formula	symmetry	case	theory	remark	work function Φ [eV]
(0 1 0) orthorhombic MoInO₄ surface	Cmmm	film thickness 6.8 Å	vdW-DF-C09	doubtful	4.78
OsSi2	Cmce	(001) surface, 10.3 Å film	HISS	-	4.94
CuAl5	P4/mmm	(101) surface, 13.6 Å film	r²SCAN	-	4.02
Y₄Rh₂Au	-	thin film exposing the (101̄1) face, about 12 Å thick, orientation given in the ordered crystal's axes, with erbium in place of the outermost yttrium	PBEsol	-	2.86
Ge₂SeTe	-	Br_Se in a sheet, doped with 11.1% bromine, biaxially strained in-plane by +0.75%	HSE06	doubtful	3.35
rhombohedral InGaSSe₂	R3m	two-dimensional (2D) nanosheet, 2-layer stack	PBEsol+D3(BJ)	doubtful	4.22
(3 1 1) cubic Pd₃In surface	Pm3̄m	film thickness 3.6 Å	HISS	-	4.52
(101̄0) hexagonal TiPo surface	P6₃/mmc	film thickness 6.5 Å	r²SCAN	-	3.91
(1 0 0) tetragonal Nb₂TiMoC₄ surface	I4̄m2	film thickness 11.0 Å	PBEsol	-	3.86
(1 1 0) cubic RhPdAgIn surface	F4̄3m	film thickness 9.0 Å	r²SCAN	-	4.66
(112̄0) Ti₂GaC MAX phase surface	P6₃/mmc	film thickness 7.6 Å	AM05	-	2.67
(0 1 0) monoclinic Ti₃VC₂N₂ surface	C2/m	film thickness 7.5 Å	HSE06	-	3.60
(1 0 1) tetragonal La₅Ag₄Cu surface	P4/mmm	film thickness 3.6 Å	r²SCAN	-	3.17
(1 0 0) tetragonal SrCa₂Zn₂ surface	I4/mmm	film thickness 4.9 Å	r2SCAN+SOC	-	2.27
Ti2W2C3	C2/m	(001) surface, 5.1 Å film	PBEsol	-	4.38
(0 1 0) orthorhombic Ti₅Nb surface	Amm2	film thickness 9.8 Å	HSE06	-	3.34
(1 0 1) tetragonal Nb₄WSi₃ surface	I4/mcm	film thickness 9.0 Å	PBEsol	-	4.14
(101̄0) hexagonal Zr₃PtNi₂Zn₃ surface	P6̄2m	film thickness 12.0 Å	HISS	-	3.83
CeCu₂Si₂	-	thin film exposing the (100) face, slab thickness of about 8 Å	MS0	-	3.90
(1 0 0) orthorhombic BaInSb surface	Pnma	film thickness 8.2 Å	PBEsol	-	3.44
Sr₂LaTe₃	-	thin film exposing the (112̄0) face, roughly 9 Å in thickness, corresponding to a {110} face of the cubic parent	HSE06	doubtful: this k-mesh is coarse for a metal	2.71
(1 1 0) tetragonal Ca₂BiAs surface	P4/mmm	film thickness 7.5 Å	HLE17	-	4.42
(1 0 1) tetragonal TiNi₄Al₅ surface	P4/mmm	film thickness 11.2 Å	PBEsol	-	4.44
(112̄0) trigonal Y₃PtZn₂ surface	P3̄m1	film thickness 9.8 Å	r²SCAN	-	3.50